Computed values

compound & symmetry & case & theory & remark & result \\
\hline
Pt2GeSi2 & P63/mmc & - & PBEsol & - & volume 16.4 A^3/atom \\
C3Lu2Mo2 & C2/m, monoclinic & +1.5% equibiaxial strain in (001), other strain components zero & PBEsol+SOC & - & DOS within ~0.2 eV of EF 0.331 states/eV per atom \\
CrPt7 & Fm-3m, cubic & - & vdW-DF2 & doubtful & spin polarization near EF 32.24 % \\
Co3Ge3SiV & R3, rhombohedral & - & PET-OMat-S (machine-learned potential) & - & Hill shear modulus 69.78 GPa; Hill-averaged Young's modulus 182.2 GPa; C11 248.2 GPa; C12 104.0 GPa; C13 115.4 GPa; C33 240.8 GPa \\